First-principles data

We ran ωB97X-D3(BJ) on the gas-phase adduct of TaBr₅ with PH₃ preceding protonolysis to Ta(PH₂)Br₄ and HBr (spin multiplicity 1) and found that its d(Ta–Br) for the bond broken by the reaction is 2.48 Å, its Mayer bond order of the Ta–Br bond broken in the reaction is 1.10, its d(H–P) for the bond broken by the reaction is 1.40 Å, its Mayer bond order of the H–P bond broken in the reaction is 0.95, its Ta–P separation for the bond created by the reaction is 2.64 Å and its Mayer bond order (MBO) of the Ta–P bond created during the reaction is 0.63. We ran ωB97X-D3(BJ) on the gas-phase ligand-exchange reaction Ta(CH₃)₃Br₂ + Al(CH₃)₃ → Ta(CH₃)₄Br + Al(CH₃)₂Br and found that its reacting Ta-Br bond length in reactant 1 is 2.47 Å, its Mayer bond order of the first reactant's reacting tantalum–bromine bond is 1.09, its first reactant's Hirshfeld charge on tantalum is 0.65 e, its length of the aluminum–carbon bond that reacts in the second reactant is 1.96 Å, its BO_Mayer(Al–C) of the reacting bond in reactant 2 is 1.05 and its q_Hirshfeld(Al) in reactant 2 is 0.59 e. We ran ωB97X-D3(BJ) on the saddle point for the gas-phase TaH₃Br₂ + SiH₄ → TaH₄Br + SiH₃Br ligand-exchange reaction (along the singlet reaction coordinate) and found that its length of the Ta-Br bond being cleaved is 2.65 Å, its Mayer bond index of the breaking Ta···Br bond is 0.56, its length of the Si-H bond being cleaved is 1.63 Å, its Mayer bond index of the breaking Si···H bond is 0.52, its distance between the Ta and H atoms of the bond being made is 1.87 Å and its forming-bond Ta-H Mayer BO is 0.40.